{"formula": "ordered Ge0.5Si0.5S2", "sg": "I-4, tetragonal", "case": "neutral V_Si center, Si-rich", "xc": "r2SCAN", "formation energy [eV]": 4.44}
{"formula": "johannsenite (CaMnSi2O6)", "xc": "HSE06 (on a learned potential's structures, which DFT didn't relax again where its forces were small, with any size correction from that potential's own relaxations, and in HSE06's lattice)", "remark": "here with no correction for the supercell's size", "HSE06 migration barrier of interstitial Cu along the lowest-energy path [eV]": 0.549}
{"formula": "Ti6ZnSb", "sg": "P-6m2, hexagonal", "case": "NM calculation", "xc": "r2SCAN", "formation energy [eV per atom]": -0.26}
{"formula": "Bi31OsO32Se16", "sg": "P4mm, tetragonal", "xc": "r2SCAN", "net spin moment [μ_B/atom]": 0.00}
{"formula": "2H-WS2", "case": "Ga_i center", "xc": "a hydrogen-like model (on r2SCAN+rVV10's band mass)", "remark": "a hydrogen-like estimate", "EC − ED (HSE06) [eV]": 0.08, "HSE06 depth of the defect's deepest level from the nearer band edge [eV]": 0.08}
{"formula": "Mg4Ni5Sb4", "sg": "R3m", "xc": "r2SCAN+rVV10", "ρ_calc [g/cc]": 6.64, "formation energy ΔEcp relative to the most competing phases [meV atom⁻¹]": 27, "cohesive energy [eV per atom]": 3.68, "DOS at EF [per eV per atom]": 0.44}
{"formula": "ScAl7Ta16O48", "sg": "Fmmm, orthorhombic", "xc": "r2SCAN", "ρ_calc [g/cc]": 8.28, "formation energy ΔEcp relative to the most competing phases [meV atom⁻¹]": 45, "cohesive energy [eV per atom]": 7.15}
{"formula": "Cs2CrCl4", "sg": "I4/mmm, tetragonal", "xc": "r2SCAN", "bulk modulus [GPa]": 21}
{"formula": "C14 Ti2Ni3Si", "case": "(0001) surface", "xc": "r2SCAN", "H adsorption energy (r2SCAN) [eV]": -0.60, "r2SCAN-calculated adsorption energy E_ads for OH [eV]": -1.32, "difference in adsorption energy (H minus OH) at the r2SCAN level [eV]": 0.72}
{"formula": "ordered CuGa0.5Al0.5S2", "sg": "I-4, tetragonal", "xc": "HSE06+D3", "net spin moment [μ_B/atom]": 0.00}
{"formula": "YSn2", "sg": "Cmcm, orthorhombic", "xc": "PBEsol", "modulus of rigidity [GPa]": 42, "tensile modulus [GPa]": 104}
{"formula": "Tb2Ta2C3", "sg": "C2/m", "case": "(001) surface", "xc": "r2SCAN", "remark": "on the C side of (001), with the saddle 0.44 eV below the gas", "ΔE‡_diss from NH3(g) (r²SCAN) [eV]": 0.00}
{"formula": "GaV3O9", "sg": "C2/c, monoclinic", "xc": "r2SCAN", "mean atomic volume [Å³ per atom]": 15.0}
{"formula": "ZnInPSe", "sg": "R3m", "case": "(11-23) surface", "xc": "r2SCAN+rVV10", "remark": "may be polar", "surface formation energy [J m⁻²]": 0.92}
{"formula": "FeCo4Ga", "sg": "C2/m, monoclinic", "case": "(310) surface", "xc": "r2SCAN", "H adsorption energy (r2SCAN) [eV]": -0.63, "S adsorption energy (r2SCAN) [eV]": -2.234, "r2SCAN adsorption energy of H relative to that of S [eV]": 1.60}
{"formula": "K6MnTe4", "sg": "P6_3mc, hexagonal", "xc": "r2SCAN+rVV10", "largest site-resolved magnetic moment [Bohr magnetons]": 4.40, "μ_0M_s [T]": 0.00, "lowest energy among non-FM spin configurations, referenced to FM [meV per magnetic atom]": -2}
{"formula": "Fe2Co3Al", "sg": "Cmmm", "case": "(110) surface", "xc": "r2SCAN", "E_vac − EF [eV]": 4.38}
{"formula": "PrNi4B", "sg": "P6/mmm", "xc": "r2SCAN", "formation energy [eV per atom]": -0.37}
{"formula": "InAlBi2", "sg": "I-42d", "xc": "the RPA on formation and cohesion (on r2SCAN's orbitals)", "atomisation energy per atom within the random phase approximation (RPA) [eV per atom]": 2.70}
{"formula": "NaCuTe", "sg": "P4/nmm, tetragonal", "xc": "the study of doping limits (r2SCAN, against HSE06's band edges)", "depth of the n-type pinning level below the bottom of the conduction band [eV]": 1.44, "p-type pinning energy relative to the VBM [eV]": -0.66}
{"formula": "Al12Si", "sg": "Im-3", "case": "(310) surface", "xc": "RPBE", "RPBE adsorption energy of O [eV]": -1.589}
{"formula": "B2 NiGa", "sg": "Pm-3m, cubic", "xc": "PBEsol", "ρ_calc [g/cc]": 8.99, "formation energy ΔEcp relative to the most competing phases [meV atom⁻¹]": 37, "DOS at EF [per eV per atom]": 0.42}
{"formula": "Mg15Sn", "sg": "P-6m2, hexagonal", "xc": "r2SCAN", "bulk modulus [GPa]": 41}
{"formula": "Bi2OS2", "sg": "P4/nmm, tetragonal", "case": "Si_i center", "xc": "r2SCAN+rVV10, against HSE06's band edges", "distance of the deepest charge transition level from the closer band edge [eV]": 0.18}